Within PET-OMat-S (machine-learned potential), BaGa6Mg2 [Immm, No. 71] is found to have a formation energy of -0.25 eV per atom.
Within r²SCAN, Ag2InAsTe4 [I-4] is found to have a lattice constant a of 6.564 Å and a lattice constant c of 12.60 Å.
Within r2SCAN-L, IMnO6Rb [P312, No. 149] is found to have a largest spin moment on one atom of 2.668 μB.
The (110) surface of Pt4Pd4Zn [I4/mmm] (17.4 Å film) was studied in r²SCAN, where its density of states within about 0.2 eV of the Fermi level equals 1.138 states/eV per atom.
The (110) surface of TaV4Mo5 [P4/mmm] (8.7 Å film) was studied in LDA (remark: doubtful: it includes the strain energy of another functional's geometry), where its surface energy equals 3.16 J/m².
The (10-10) surface plane of Al3FeLa3Si2 [P-62m, No. 189] (film 18.3 angstroms in thickness) was studied in GGA-PBEsol, where its work function equals 2.97 eV.
Within LDA, neutral V_Sc in Al3MoSc4 [I4/mmm, No. 139] (vs. pure elements, 32 atoms/cell) (remark: doubtful: it includes the strain energy of another functional's geometry) is found to have a formation energy of 3.38 eV.
A 2D sheet of Al2Mg2S2Se3 [P-3m1, No. 164] (number of layers: 2) was studied in optB88-vdW, where its calculated band gap equals 1.58 eV.